DFT results

rev-vdW-DF2 gives CH₃CHI adsorbed on Mo(110) with an I precoverage of 5.3 nm⁻² (simulation cell of 1.12 nm² in the surface plane) (remark: the layer rearranges into a higher form than its reference, and a lower one may exist) a nearest-neighbour C_ads–Mo_surf distance of 2.23 Å, a nearest-neighbour I_ads–Mo_surf distance of 2.77 Å, a r(C–H) within the adsorbate of 1.10 Å, a C-C bond length of the adsorbed species of 1.51 Å and a r(C–I) within the adsorbate of 2.28 Å.